Crystal & System & Functional & Remark & Standard Gibbs energy change at 25 °C [kJ/mol] \\
\hline
the aqueous conversion of [Zn(C3H4N2)3(H2O)3]²⁺ (octahedral, singlet, ligand bound by 3 ring N, protonated at ring N ×3) to [Zn(C3H4N2)3(H2O)]²⁺ (tetrahedral, singlet, ligand bound by 3 ring N, protonated at ring N ×3) & balanced by liquid water; ligand, in any protonation state: imidazole & LC-ωPBE-D3(BJ)/SMD//B3LYP-D4 with no outer waters & not checked against measurements & -33.9 \\
aqueous conversion of [Zn(C6H12NO4)(H2O)2]⁺ (distorted octahedral, singlet, ligand bound by 2 alcohol OH, 1 amine N and 1 carboxyl O, protonated at coordinated alcohol O ×2) to [Zn(C6H12NO4)(H2O)3]⁺ (octahedral, singlet, ligand bound by 1 alcohol OH, 1 amine N and 1 carboxyl O, protonated at alcohol O and coordinated alcohol O) & balanced by liquid water; ligand, in any protonation state: bicinate & LC-ωPBE-D3(BJ)/SMD//B3LYP-D4 with no outer waters & not checked against measurements & 28.7 \\
aqueous conversion of [Sr(C6H4O2)(OH)(H2O)6]⁻ (distorted capped square antiprismatic, singlet, ligand bound by 2 phenolic O) to [Sr(C6H4O2)(OH)(H2O)4]⁻ (capped trigonal prismatic, singlet, ligand bound by 2 phenolic O) & balanced by liquid water; ligand, in any protonation state: catecholate & PBE0-D3(BJ)/SMD//B3LYP-D4 with no outer waters & not checked against measurements & 6.7 \\
aqueous conversion of [WO(C3H2O4)(OH)(H2O)2] (distorted octahedral, doublet, ligand bound by 2 carboxyl O) to [WO(C3H2O4)(OH)(H2O)] (trigonal bipyramidal, doublet, ligand bound by 2 carboxyl O) & balanced by liquid water; ligand, in any protonation state: malonate & LC-ωPBE-D3(BJ)/SMD//B3LYP-D4 with no outer waters & not checked against measurements & 16.1 \\
aqueous conversion of [Al(C2H4NO2)3] (octahedral, singlet, ligand bound by 3 amine N and 3 carboxyl O) to [Al(C2H4NO2)2(C2H5NO2)(OH)] (octahedral, singlet, ligand bound by 2 amine N and 3 carboxyl O, protonated at amine N) & balanced by liquid water; ligand, in any protonation state: glycinate & r2SCAN-D4/SMD//B3LYP-D4 with no outer waters & not checked against measurements & 17.5 \\
aqueous conversion of [AsO(C2H3O2)2(OH)2]⁻ (trigonal bipyramidal, singlet, ligand bound by 2 carboxyl O) to [As(C2H3O2)2(OH)4]⁻ (octahedral, singlet, ligand bound by 2 carboxyl O) & balanced by liquid water; ligand, in any protonation state: acetate & LC-ωPBE-D3(BJ)/SMD//B3LYP-D4 with no outer waters & not checked against measurements & 5.8 \\
aqueous conversion of [Sc(C2H4NO2)(OH)(H2O)4]⁺ (pentagonal bipyramidal, singlet, ligand bound by 1 amine N and 1 carboxyl O) to [Sc(C2H5NO2)(OH)2(H2O)3]⁺ (octahedral, singlet, ligand bound by 1 carboxyl O, protonated at amine N) & balanced by liquid water; ligand, in any protonation state: glycinate & r2SCAN-D4/SMD//B3LYP-D4 with no outer waters & not checked against measurements & 1.9 \\
the aqueous conversion of [TaO(HPO4)(OH)3(H2O)]²⁻ (distorted octahedral, singlet, ligand bound by 1 phosphoryl O, protonated at phosphoryl O) to [TaO(PO4)(OH)2(H2O)]²⁻ (octahedral, singlet, ligand bound by 2 phosphoryl O) & balanced by liquid water; ligand, in any protonation state: phosphate & ωB97M-V/SMD//B3LYP-D4 with no outer waters & not checked against measurements & 3.5 \\